decomposition of the NH adsorbate to H and N adatoms on molybdenum (110) | harmonic transition-state theory on r2SCAN+rVV10//rev-vdW-DF2 (remark: the same calculation in rev-vdW-DF2 missed its lab check on barriers) | log10(k_f/s⁻¹) at 200 °C 2.1 | log10(k_f/s⁻¹) at 300 °C 4.1 | log10(k_f/s⁻¹) at 400 °C 5.5 | log10 of the reverse reaction rate per site in s⁻¹ at unit coverages and 300 °C 0.9
gas-phase dissociative ionization e⁻ + ReO2Me → Re(O)Me⁺ + O + 2 e⁻ | CCSD(T)//ωB97X-D3(BJ) (remark: not checked against measurements; a large triples correction; a ground state's spin is unsure) | thermochemical onset at 0 K 15.25 eV